HgMoO4 (mercury(II) molybdate) [No. 82] by r²SCAN → magnetic moment 0.00 Bohr magnetons per atom
KIr2Sb2 [No. 139] by r²SCAN → magnetic moment 0.00 Bohr magnetons per atom
LiVF3 [No. 166] by r²SCAN → magnetic moment 0.00 Bohr magnetons per atom
KCaSb [No. 194] by r²SCAN → magnetic moment 0.00 Bohr magnetons per atom
glaserite-type rubidium lutetium double phosphate by HSE → magnetic moment 0.00 Bohr magnetons per atom
BaBeF4 [I41/a] by r2SCAN0 → magnetic moment 0.00 Bohr magnetons per atom
LiPbBr3 [No. 63] by r²SCAN → magnetic moment 0.00 Bohr magnetons per atom
Ba2InO3F [P4/nmm] by r²SCAN → magnetic moment 0.00 Bohr magnetons per atom
CuTe (copper monotelluride) [No. 63] by r²SCAN → magnetic moment 0.00 Bohr magnetons per atom
HfB2O5 [Pnnm] by r²SCAN → magnetic moment 0.00 Bohr magnetons per atom
CoAuO2 [No. 194] by r2SCAN+U → magnetic moment 0.00 Bohr magnetons per atom
La3Ni [No. 62] by GGA-PBE → magnetic moment 0.00 Bohr magnetons per atom
YAcS3 [No. 62] by r2SCAN+rVV10 → magnetic moment 0.00 Bohr magnetons per atom
KIF2 [R-3m] by GGA-PBE → magnetic moment 0.00 Bohr magnetons per atom
Cs2Au2ZnAs2 [No. 12] by r²SCAN → magnetic moment 0.00 Bohr magnetons per atom
CaGd2N2 [No. 129] by r²SCAN → magnetic moment 2.89 Bohr magnetons per atom
ScB4 [P4/mbm] by r²SCAN → magnetic moment 0.00 Bohr magnetons per atom
ordered K0.5Li0.5N3 [No. 140] by GGA-PBEsol → magnetic moment 0.00 Bohr magnetons per atom
Lu2O2(SO4) [I-42m] by r2SCAN+rVV10 → magnetic moment 0.00 Bohr magnetons per atom
Ba2Mn2CP2 [No. 12] by r²SCAN → magnetic moment 0.00 Bohr magnetons per atom
K2TaNbO6 [No. 160] by r²SCAN → magnetic moment 0.00 Bohr magnetons per atom
LiSr2Mg2N3 [No. 15] by GGA-PBE → magnetic moment 0.00 Bohr magnetons per atom
ScHfGe2 [Amm2] by r²SCAN → magnetic moment 0.00 Bohr magnetons per atom
CsTaS3 [No. 194] by r2SCAN+rVV10 → magnetic moment 0.00 Bohr magnetons per atom